DFT results

| Formula | Space group | Method | Result |
|---|---|---|---|
| RbRuCl6 | R-3m | r2SCAN+rVV10 | average volume of rubidium atoms by Bader partitioning 26.5 Å^3; average volume of ruthenium atoms by Bader partitioning 11.8 Å^3; average volume of chlorine atoms by Bader partitioning 28.8 Å^3 |
| V6Au | R-3 | DFT (r2SCAN) | imaginary part of the interband dielectric function at 0.5 eV 124; imaginary part of the interband dielectric function at 0.75 eV 89; imaginary part of the interband dielectric function at 1 eV 56; imaginary part of the interband dielectric function at 1.25 eV 49; imaginary part of the interband dielectric function at 1.5 eV 41; imaginary part of the interband dielectric function at 2 eV 25 |
| Yb$_{5}$Pb$_{3}$ | P6$_{3}$/mcm, No. 193 | DFT (r2SCAN) | N(E$_{F}$) 2.32 per eV per atom |
| Mn$_{3}$Pt | Pmmn, No. 59 | DFT (r2SCAN) | plasma energy ħω_p 3.04 eV; rms Fermi velocity ⟨v_F²⟩^(1/2) 4.14 ×10⁵ m/s; ρλ 23.2 ×10⁻¹⁶ Ω m²; lowest plasma frequency ω$_{p}$ 1.94 eV; max. plasma freq. 4.48 eV; ρ × λ (best axis) 10.7 ×10⁻¹⁶ Ω m² |